{"formula": "unsupported (100) nanosheet comprising 6 cationic layers of m-ZrO2 (P21/c)", "case": "with 1 HCl taken up on each face per 28 Å² cell", "xc": "r²SCAN+rVV10", "remark": "the same calculation in HSE06 missed its lab check; sensitive to the arrangement of H; the k-mesh can miss a band edge", "ionization energy (IE) from the bulk VBM to the mean vacuum level of the two faces [eV]": 8.69}
{"formula": "a free-standing (101) film of 4 cation layers cut from polar orthorhombic (Pca21) HfO2", "case": "polar axis c, with 1 × (OH⁻ added on the positive face and H⁺ added on the negative face) per 36 Å² cell", "xc": "one-shot HSE06 on r²SCAN+rVV10 orbitals and geometries", "remark": "this method missed its lab check; sensitive to the arrangement of H; the k-mesh can miss a band edge", "E_vac − E_VBM(bulk) at the positive polar surface [eV]": 7.20, "bulk-referenced IP on the negative side of the polarization [eV]": 7.33}
{"formula": "a free-standing (111) film of 2 cation layers cut from polar orthorhombic (Pca21) Hf0.5Zr0.5O2", "case": "polar axis c, Hf and Zr in alternate planes, with 1 × (OH⁻ added on the positive face and H⁺ added on the negative face) per 45 Å² cell", "xc": "one-shot HSE06 on r²SCAN+rVV10 orbitals and geometries", "remark": "not checked against measurements; sensitive to the arrangement of H; the k-mesh can miss a band edge", "ionisation energy of the positively polarised face [eV]": 7.38, "ionization energy of the negative polar surface [eV]": 6.99, "E_vac − E_CBM at the positive polar face [eV]": 2.07, "EA (negative polar face) [eV]": 1.68, "calculated E_gap (counting any surface states) [eV]": 5.31}